First-principles data

Formula	Symmetry	Case	Functional	Remark	Calculated Eg [eV]
orthorhombic Y2Ru4Ge2AsP	Amm2	-	r2SCAN meta-GGA	-	0.00
cubic ZrHfRu2	Fm-3m	in the ZrNbRu2 lattice	optB88-vdW	-	0.00
tetragonal AuInTe2	I-42m	-	DD-r²SCANH	-	1.98
MnBiSbO6	P312	-	HISS	doubtful	2.48
CuCd2GaSe4	I-42m	on the lattice of CuHg2GaSe4	evGW0@r²SCAN	-	0.75
orthorhombic GdBr2I	Cmcm	-	WC	-	1.12
hexagonal PrAuSi	P63mc	-	optPBE-vdW	-	0.00
CoIn2	P4/mmm	-	HSE06 hybrid DFT	-	0.00